Calculated properties

Within LAK on r2SCAN geometries, a Ga atom (bonded to 6 O at 1.90 to 2.17 Å) in amorphous In-Ga-O with In:Ga = 3:1 (defect-free, quenched sample 7) (remark: such values missed their lab check; a learned potential made the glass) is found to have a ⁷¹Ga NMR quadrupolar coupling parameter C_Q of -11.8 MHz.

Within r2SCAN, a Ga atom (bonded to 5 O; 3.98 Å from the defect) at an O vacancy (charge +2; the missing O was bonded to 1 In and 2 Ga; nearest metals Ga at 2.2 Å, Ga at 2.4 Å, Ga at 2.8 Å, Ga at 2.8 Å and In at 2.9 Å) in amorphous In-Ga-O with In:Ga = 1:5 (remark: such values missed their lab check; a learned potential made the glass) is found to have a ⁷¹Ga NMR quadrupolar coupling parameter C_Q of -19.1 MHz and an asymmetry parameter η of the electric field gradient tensor of 0.47.

A Ga atom (bonded to 4 O; 2.52 Å from the defect) at interstitial H (charge -1; as a hydroxyl; nearest metals Ga at 2.4 Å, Ga at 2.5 Å, Ga at 2.5 Å, Ga at 2.6 Å and Zn at 2.6 Å) in amorphous Ga-Zn-O with Ga:Zn = 5:1 was studied in r2SCAN (remark: such values missed their lab check; a learned potential made the glass; metals trap two of the electrons; includes a lasting rearrangement of the glass), where its ⁷¹Ga NMR quadrupolar coupling parameter C_Q equals 17.0 MHz and its asymmetry parameter η of the electric field gradient tensor equals 0.16.

A Ga atom (bonded to 4 O; 3.26 Å from the defect) at interstitial H (charge -1; as a hydroxyl; nearest metals Ga at 2.4 Å, Ga at 2.4 Å, Zn at 2.6 Å, Ga at 3.2 Å and Ga at 3.3 Å) in amorphous InGaZnO4 (cooled at 3 K/ps) was studied in r2SCAN (remark: such values missed their lab check; a learned potential made the glass; it may ionize in a larger cell; metals trap two of the electrons, and in HSE06 such forms are almost never as stable as charge +1), where its ⁷¹Ga NMR quadrupolar coupling parameter C_Q equals -23.8 MHz and its asymmetry parameter η of the electric field gradient tensor equals 0.48.